compound	space group	functional	electronic dielectric permittivity εel (r2SCAN meta-GGA)	lab value
Al3I3Li4Sb2Te2	I-4m2	DFT (r2SCAN)	5.29	-
Cu2Rb2Te4Zr	C222	DFT (r2SCAN)	6.33	-
Al2O4Pb	Cm	DFT (r2SCAN)	3.71	-
CdGeNa2O4	Pc	DFT (r2SCAN)	2.99	-
BeN2W	P63mc	DFT (r2SCAN)	10.28	-
Li2PbGeS3	R3m	DFT (r2SCAN)	9.37	-
F6K4Pb	R-3c	DFT (r2SCAN)	2.23	-
Ge3O12Sn4Ti	P-1	DFT (r2SCAN)	4.40	-
zincblende AlAs	-	DFT (r2SCAN)	8.20	electronic permittivity 8.16 (300 K)
GeSSe	P21/c	DFT (r2SCAN)	5.59	-
HfSi5N8	C2/m	DFT (r2SCAN)	4.54	-
Bi2Ga3La3O12	P1	DFT (r2SCAN)	4.96	-
KO2Sb	C2/c	DFT (r2SCAN)	3.56	-
K6Li4Ba5Mg5H30	P1	DFT (r2SCAN)	3.62	-
As6BiP17Sn12Zn12	P1	DFT (r2SCAN)	11.63	-
PbB4O7	Pmn21	DFT (r2SCAN)	3.70	-